Simulation summary

[LDA] GeSi₅ (P2₁/m, no. 11) (remark: doubtful: it includes the strain energy of another functional's geometry): ΔHf = 0.01 eV atom⁻¹
[PBEsol] LuCuSi (lutetium copper silicide) (P6₃/mmc, no. 194), point defect Y_Lu, 1 in 8: substitution energy = -0.12 eV
[HISS] Cu₂SnBr₆ (copper tin bromide) (R3̄, no. 148), freestanding sheet, 3 layers: calculated Eg^dir = 2.172 eV
[r²SCAN+rVV10+SOC] K₂LiGaAs₂ (potassium lithium gallium arsenide) (Cmce, no. 64), (1 1 0) surface plane, 9.6 Å film: surface formation energy = 0.55 J/m²
[LDA] KCdBiCl6 (P312), neutral F interstitial, 27-atom cell, from the pure elements (remark: doubtful: it includes the strain energy of another functional's geometry): energy of formation = -1.04 eV
[HSE06] intermetallic BaCa₃Pd (P6₃/mmc, no. 194), (101̄0) surface plane, 21.1 Å film: calculated energy gap = 0.00 eV
[r²SCAN+SOC] intermetallic SrPd₄Bi₂ (P4₂/mnm, no. 136), (1 0 0) surface plane, 12.3 Å film (remark: doubtful): average DOS within approximately ±0.2 eV of the Fermi level = 0.539 states/eV per atom
[HSE03] CaZrIr2 (P4/mmm), (110) surface, 11.4 Å film: average DOS within approximately ±0.2 eV of the Fermi level = 0.668 states/eV per atom
[HSE06] Cu₂O₃ (copper oxide) (Cmmm, no. 65), point defect Zn_Cu (site 2 of 3), 1 in 12: net spin magnetization integrated over the cell = 8.95 μ_B, maximum atom-resolved spin moment = 1.059 μ_B
[r2SCAN] intermetallic WCr₄Ga (F4̄3m, no. 216), point defect Cu_Cr, 1 in 16: average DOS within approximately ±0.4 eV of the Fermi level = 0.672 states/eV per atom
[r2SCAN] TaIrGe (tantalum iridium germanide) (P4̄3m, no. 215) (remark: doubtful: the average over energy may be far from the value at the Fermi level itself, and can even change the other way): average DOS within approximately ±0.4 eV of the Fermi level = 0.383 states/eV per atom
[r2SCAN] Y8SiAs4S3 (R-3m), Bi substituting for As (site 1 of 2), 1 in 8: substitution energy = 1.94 eV
[LDA] Al₆N₃P₂As (Pm, no. 6), point defect Te_As, 1 in 4 (remark: doubtful: it includes the strain energy of another functional's geometry): substitution energy = 1.17 eV
[r²SCAN+rVV10] BaWO₄ (barium tungsten oxide) (C2/c, no. 15): calculated width of the largest electronic gap close to EF = 5.322 eV, calculated highest occupied to lowest unoccupied eigenvalue gap = 5.322 eV
[PBEsol] Tl2Cu2GeTe4 (Fmm2), neutral Tl-on-Te antisite (site 2 of 2), 36-atom cell, from the pure elements: energy of formation = 0.95 eV
[SevenNet-0 (machine-learned potential)] WTi8CrC10 (C2/m), neutral W-on-Ti antisite (site 2 of 4), 40-atom cell, from the pure elements: energy of formation = 1.20 eV